Compound, Symmetry, Case, Method, Result
AlB2P2As, "I-4m2, No. 119", "(100) in-plane biaxial strain of +3%, no out-of-plane cell relaxation", revM11, calculated energy gap 5.67 eV
Ba2ICl3, Cm, -, DFT-r2SCAN, m_e* 1.17 m0